DFT results

Q: What does DFT (PBEsol) give for Al4 Cu1 Ta1 in P4/mmm?
A: The mean density of states in a window of roughly ±0.2 eV centred on E$_F$ is 0.513 states/eV per atom, the ħω_p (directional average) is 4.896 eV, the free-carrier plasma energy in the ab plane is 4.792 eV, the intraband plasma frequency ω$_p$ (E ∥ c) is 5.099 eV, the ρ$_{0λ}$ averaged over transport directions is 12.10 10⁻¹⁶ Ω m² and the in-plane ρλ product is 12.43 10⁻¹⁶ Ω m².